1. orthorhombic In6TaVO8 in Pmm2, no. 25: DFT-r2SCAN (remark: doubtful: the cell and its end members may not have kept one structure) enthalpy of mixing ΔH_mix from the Imm2 end members In3VO4 and In3TaO4 5.446 meV/atom